| formula | space group | case | expt. | theory | result |
|---|---|---|---|---|---|
| Ta₂O₅ | #59 | - | Ta2O5 (phase not stated): band gap 4.1 eV (approximate value) | HSE | computed electronic band gap 3.9 eV |
| NaLiMgCl4 | Imma | (110) surface | - | r²SCAN | surface energy γ 0.2 J/m2 |
| Sr₁₄Nb₆O₂₉ | #1 | - | - | r2SCAN+rVV10 | incompressibility 106 GPa |
| AgCu₂SbSe₄ | #82 | (102) slab | - | r²SCAN | surface energy γ 0.3 J/m2 |
| V₄Ru₅Zn | #166 | - | - | r²SCAN | computed electronic band gap 0.0 eV |
| monoclinic PdBi₂ | - | - | - | r2SCAN+rVV10 | majority-minus-minority spin polarisation of the current 0.00 %; rms Fermi velocity 8.04 10⁵ m/s; smallest principal value of the plasma frequency tensor 4.28 eV; ρ_0λ 17.1 10⁻¹⁶ Ω m²; ρλ along the best axis 15.2 10⁻¹⁶ Ω m²; product of bulk resistivity and mean free path along the least favourable axis 22.2 10⁻¹⁶ Ω m² |
| Sr₂O(CN₂) | #166 | - | - | HSE | computed lowest direct bandgap 5.05 eV |
| RbHg2Br5 | P21/m | - | - | r2SCAN+rVV10 | calculated density 5.65 g/cc; energy relative to competing phases 11 meV per atom; cohesive energy of the solid 2.13 eV atom⁻¹ |
| Cu₂SiTe₂Se | #36 | - | - | r²SCAN | lattice thermal conductivity along the a axis at room temperature from the Boltzmann transport equation with r2SCAN 4.92 W/m·K; κ_lat,b (300 K, BTE, r2SCAN) 4.84 W/m·K; c-axis phonon thermal conductivity κ_ph at room temperature (Boltzmann transport equation, r²SCAN meta-GGA) 5.14 W/m·K; thermal-conductivity-weighted median phonon mean free path at room temperature from r2SCAN BTE calculations 120.2 nm; mean κ_lat at room temperature with no phonon–isotope scattering (r2SCAN phonon BTE) 5.05 W/m·K; proportion of the scattering of heat-conducting phonons due to four-phonon processes at room temperature with the r²SCAN meta-GGA 13.1 % |
| InAsSe | Pnma | - | - | AMSET without the carriers' screening of phonons (r2SCAN's bands fitted to HSE06's, with spin-orbit coupling) | n-type Seebeck coefficient S (10¹⁹ cm⁻³, 600 K, AMSET) -269 uV/K; electron POP scattering rate at 600 K (undoped crystal) 55.9 per ps |
| La₅IrS₄ | #87 | (001) slab | - | r²SCAN | work function φ 2.7 eV |
| Ag₂GaBS₄ | #82 | - | - | HSE | enthalpy of formation -0.5 eV atom⁻¹ |
| HfCoGa | #189 | - | - | r²SCAN | calculated density 11.27 g/cc; energy relative to competing phases -7 meV per atom; cohesive energy of the solid 5.16 eV atom⁻¹; N(E_F) 0.58 per eV per atom |
| Li₄Pt₃Zn₂ | #66 | - | - | r2SCAN+rVV10 | enthalpy of formation -0.5 eV atom⁻¹ |
| ZnAlAsS | Pmn21 | (010) surface | - | r²SCAN | surface energy γ 0.5 J/m2 |
| ordered Hf₀.₂₅Zr₀.₇₅ | #194 | - | - | r²SCAN | enthalpy of formation 0.0 eV atom⁻¹ |